First-principles data

Task: estimate the DFT (r2SCAN) result for La3ScSi2 in Immm, #71.
Answer: interband ε2 (3 eV) 13 and interband ε2 (5 eV) 6.5

Task: estimate the r2SCAN + SOC result for Sc2HfS5 in Cmcm, #63.
Answer: r2SCAN gap with the coupling 1.74 eV

Q: What does DFT (r2SCAN) give for Sc2CrB6 in Pbam, #55?
A: The mean interband ε2 from 800 to 2500 nm is 24.

Q: What does DFT (r2SCAN) give for VCr3Al2 in P4mm, #99?
A: The mean Bader charge (V) is 0.32 e, the mean Bader charge (Cr) is -0.30 e and the mean Bader charge (Al) is 0.29 e.